Simulation summary

| compound | space group | method | result |
|---|---|---|---|
| Zn2MgO3 | Cc | r²SCAN | electron Frohlich coupling 0.993; electron polaron binding 74 meV; electron polaron mass 0.33 m_e; hole Frohlich coupling 2.93; hole polaron binding 226 meV; hole polaron mass 4.0 m_e |
| InZnBiS4 | Imma | r²SCAN | electron Frohlich coupling 0.680; electron polaron binding 24 meV; electron polaron mass 0.26 m_e; mean longitudinal polar phonon 35 meV |